Calculated properties

Within HSE06 (partly with r²SCAN force constants) + T-matrix and Boltzmann transport, Pb on Si's site in 4H-SiC (space group P63mc) (4H polytype, hexagonal (h) Si site, neutral, 1e20 defects/cm³, averaged over directions) (remark: the same calculation in r2SCAN missed its lab check; from a small supercell, whose images affect the defect strongly) is found to have a κ_lat at 300 K with boundary scattering (L = 20 nm) of 26.8 W/m-K, a κ_lat at 300 K with boundary scattering (L = 100 nm) of 58.3 W/m-K and a κ_lat at 300 K with boundary scattering (L = 1000 nm) of 89.8 W/m-K.